DFT results

Formula, Symmetry, System, Theory, Remark, Result, expt.
cubic Cs2AgAlCl6, #225, "v_Ag[0], 40-atom cell, from the pure elements", PET-OMat-S (machine-learned potential), -, defect formation energy 0.1 eV, -
W3SiC4, P-43m, -, DFT (r2SCAN), doubtful: it includes the strain energy of another functional's geometry, formation energy from the elements 0.4 eV atom⁻¹, -
rhombohedral zinc silicon nitride (ZnSiN2), #160, "(11-20) face, 4.6 Å film", optB88-vdW, -, VBM depth below vacuum 5.7 eV, -
γ-gallium(II) selenide, #160, "nanosheet, 3 layers", PBE+D3(BJ), -, VBM depth below vacuum 5.3 eV, GaSe (phase not stated): ionisation energy 5.4 eV
rhombohedral CdHgTe2, #160, "(11-20) face, 4.6 Å film", WC, -, EA 3.3 eV, -
tetragonal BaSrBiCl, #123, -, DFT-PBE, doubtful: it includes the strain energy of another functional's geometry, formation energy from the elements -1.5 eV atom⁻¹, -
In3P2As, I-4m2, "(100) surface, 8.5 Å film", DFT-PBE, -, mean nearest-neighbour distance 2.571 Å; geometric slab thickness excluding atomic radii 6.982 Å; shortest interatomic distance 2.542 Å, -
rhombohedral Ge2MoCrTe6, #146, -, PBE+D3(BJ), -, net magnetization 0.5 μB/atom, -
rhombohedral calcium subnitride (Ca2N), #166, -, TPSS, -, average DOS within approximately ±0.4 eV of the Fermi level 0.306 states/eV per atom, -
trigonal dimagnesium silicate (Mg2SiO4), #164, "F_O (site 1 of 2), 1 in 24", DFT-PBE, -, total spin magnetic moment of the cell 1 μB; highest spin moment of any atom 1.018 μB, -
trigonal InGaSe2, #164, -, PBE+D3(BJ), -, orientationally averaged effective hole mass (harmonic average) 0.138 mₑ; isotropic shear modulus μ (Hill approximation) 16.02 GPa; E_Hill 40.39 GPa; c11 73.91 GPa; c12 22.39 GPa, -
tetragonal barium dioxide, #139, "(001) face, 10.1 Å film", DFT (r2SCAN), -, EA 1.8 eV, -